## a-HfO2 slab with 6.7 surface OH per nm², inhibitor layer of CF3COOH (bound by CF3COOH + OH* → C2O2F3* + H2O), 1.19 nm² supercell
r2SCAN+rVV10 results
remark: this method missed its lab check on layers' densities and losses; one patch of a glass that a learned potential made
saturation coverage (until sites run out or further molecules gain over 1.0 eV less than the first): 4.2 molecules per nm²

## amorphous SiO2 with 4.1 OH per nm², carrying the product of O-H* + Mo(PhEt)2 → O-Mo(PhEt)(PhEt·H)*, H2 adsorbed, A = 1.45 nm², P = 10 Pa
transition-state theory on optB88-vdW//r2SCAN+rVV10 results
remark: not checked against measurements; one patch of a glass that a learned potential made; the precursor's own reaction is doubtful; the slab has a lower form
log10 of the equilibrium fractional coverage by the intact molecule, ignoring reactions (250 °C): -7.5

## reaction Ni(CO)4* → Ni(CO)3* + CO* on Al/Ni-terminated NiAl(110) precovered with 4.3 CO per nm², surface cell area 0.94 nm²
rev-vdW-DF2 results
Ni-C distance in the transition state (breaking bond): 2.43 Å
magnitude of the transition state's imaginary frequency (rigid slab): 45 cm-1
net Bader charge on the adsorbate in the transition state: -0.72 e
zero-point correction to the forward barrier: -0.02 eV

## clean Si0.25Ge0.75(001)-2×1, band of the Si-H stretch of SiH bonded to two Ge and Si (one mode per cell) at the reacting site after the step GeH4(g) → GeH3* + H* (at the two atoms of one dimer (bare Si and bare Si)), 2.5 nm² cell
DFT (PBEsol) results
remark: the product may have lower forms
harmonic wavenumber: 2083 cm-1

## ScAl7N8 (space group Cm), W on Sc's site, an ordered alloy, in the growth that favours it most, with chemical potentials relative to the elements of 0 eV for W and -3.33 eV for Sc
r2SCAN with HSE06 band edges results
remark: the host itself is unstable; the chemical potentials are unsure; not checked against measurements
formation energy with Fermi level at valence band top (charge +2): -3.83 eV
formation energy with Fermi level at valence band top (charge +1): -1.22 eV
formation energy with Fermi level at valence band top (charge 0): 2.98 eV
formation energy with Fermi level at valence band top (charge -1): 7.96 eV
formation energy with Fermi level at valence band top (charge -2): 13.00 eV
formation energy with Fermi level in mid gap: 1.46 eV

## dinickel silicide (Ni2Si) (space group Pnma, No. 62), Si_{i}
RPBE + transition-state theory with r2SCAN vibrations results
remark: the same calculation in r2SCAN missed its lab check on diffusion in compounds; its lowest form is Si on Ni's site plus Ni interstitial
log10 of the defect's own diffusion coefficient in cm²/s at 300 °C (along a): -8.1

## amorphous InGaZnO4 (cooled at 270 K/ps), In atom (bonded to 6 O at 2.12 to 2.38 Å), defect-free, quenched sample 6
LAK on r2SCAN geometries results
remark: such values missed their lab check, which had only other elements; a learned potential made the glass
quadrupole coupling C_Q of ¹¹⁵In: -220 MHz

## SiHI3_ads → SiHI2_ads + I_ads on silicon-terminated Mo3Si(110)
RPBE//rev-vdW-DF2 results
remark: it probably has a faster way to split
activation barrier from the adsorbed reactant: 0.12 eV
energy of the transition state relative to the gas-phase reactant: -0.59 eV

## reaction Ru(dmbd)(CO)3(g) + 3 CH3OH(g) → Ru(s) + dmbd(g) + 3/2 CO2(g) + 3 HCHO(g) + 3/2 CH4(g), dmbd: 2,3-dimethylbutadiene
ωB97M(2) with measured sublimation enthalpies results
remark: the same calculation in ωB97M-V missed its lab check
reaction enthalpy at 298 K: 1.34 eV

## gas-phase dissociative ionization e⁻ + ZrCp(NH2) → Zr(NH2) + Cp⁺ + 2 e⁻
B2GP-PLYP-D3(BJ)//ωB97X-D3(BJ) results
remark: not checked against measurements; a ground state's spin is unsure; spin-contaminated
thermochemical threshold energy at 0 K: 12.88 eV

## initially bare Mo(110), after adsorbing 7.2 Cl per nm², removal of one surface atom as Mo(g), 0.84 nm² cell
RPBE//r2SCAN+rVV10 results
remark: not checked against measurements; an upper bound
removal energy (at the easiest site found, with any ligands taken from the surface): 6.22 eV

## Cl on O's site in amorphous In-Ga-Zn oxide (In:Ga:Zn = 1:4:1), at an O site originally bonded to Ga at 1.91 Å, Zn at 1.92 Å, In at 2.44 Å
HSE06 (relaxed in HSE06) results
remark: a learned potential made the glass; not checked against measurements; one site in one model
reaction energy of filling the O vacancy (negative if favourable) (from ½Cl2, charge 0 when empty and +1 when filled, Fermi level at the conduction band minimum): -2.30 eV
reaction energy of filling the O vacancy (negative if favourable) (from ½Cl2, charge +2 when empty and +1 when filled, Fermi level at the conduction band minimum): -2.14 eV